First-principles data

CuAlSe₂ (copper aluminium diselenide) (P4₂/m), (101) facet, d_slab = 8.3 Å | r2SCAN+D3(BJ) | surface energy: 0.52 J/m²
ε-FeSi-type nickel monosilicide, cobalt atom occupying a nickel lattice site (Co(Ni)), Co doping level: 6.25% | PBEsol | density of states within about 0.4 eV of the Fermi energy: 0.349 states/eV per atom
InAuPtSr (R3m), neutral platinum vacancy defect (Vac(Pt)), relative to the pure elements, supercell of 32 atoms | PBEsol | formation energy: 0.85 eV
Ta₂Ag₂Se₅S (Cm) | r2SCAN | formation energy per atom: -0.63 eV per atom